Simulation summary

When the (001) surface plane of Ca2V2O7(O2) (C2/c) (O termination above O) is calculated with DFT (r2SCAN), the outward shift δz of outer O atoms with respect to mid-slab is -0.56 angstrom.